Simulation summary

Crystal & Case & Theory & net unpaired spin inside the atomic Voronoi polyhedron [electrons] \\
\hline
silicon & Au$_{Si}$-C$_{Si}$ pair, charge -1, spin 1, about C3v symmetry, nucleus: Si with 4 Si at 2.35 to 2.37 Å, 3.82 Å from the atom with the most spin, mean of 6 alike & PBEsol on HSE06 geometries & 0.044 \\